reaction 2 Ru(CO)5(g) + 3 SiH4(g) → Ru2Si3(s) + 10 CO(g) + 6 H2(g) / r2SCAN+rVV10//rev-vdW-DF2 (remark: this method missed its lab check, putting depositions too far uphill) / ZPE-uncorrected reaction energy (electronic energies only): 3.58 eV / thermodynamic driving force as ΔG of reaction at 200 °C, each gas at 1 bar: -3.79 eV / thermodynamic driving force as ΔG of reaction at 300 °C, each gas at 1 bar: -5.18 eV / thermodynamic driving force as ΔG of reaction at 400 °C, each gas at 1 bar: -6.57 eV
excess Al atom in non-crystalline Y2O3, q = +1, cell-to-cell mean / r2SCAN+rVV10 on r2SCAN geometries (remark: not checked against measurements; a learned potential made the glass; charge or spin leaves the guest in some cells; a saddle is unconfirmed; a lower path may be missing) / migration energy barrier to a distance of 10 Å, referenced to the lowest site: 3.62 eV
an isolated pair of neutral I and Bi atoms, lowest electronic state found, classical scattering by the repulsive part of the potential, by centre-of-mass energy / scalar-relativistic PBE0 (remark: not checked against measurements) / elastic momentum-transfer cross section Qm at 100 eV: 6.42 Å² / elastic momentum-transfer cross section Qm at 300 eV: 4.14 Å² / elastic momentum-transfer cross section Qm at 1000 eV: 2.40 Å² / elastic momentum-transfer cross section Qm at 3000 eV: 1.33 Å²
(Zn, Ta) co-doped layered hexagonal AlN with 33.3% Zn and 16.7% Ta on the cation sites, layers held flat, no applied stress, one SQS realization with cell contents Al24Zn16Ta8N48 / DFT-LDA (remark: not checked against measurements) / a: 3.354 Å / unit-cell dimension along the c axis: 4.358 Å